DFT results

In experiments on ThN (Fm-3m), the formation enthalpy is -93.5 kcal/mol, or -2.03 eV/atom (single crystal, 298 K).
Task: estimate the r2SCAN+D4 result for rock-salt ThN (Fm-3m).
Answer: formation energy -1.79 eV per atom

Task: estimate the optB86b-vdW result for Au2LaGe2 (I4/mmm).
Answer: formation energy -0.63 eV per atom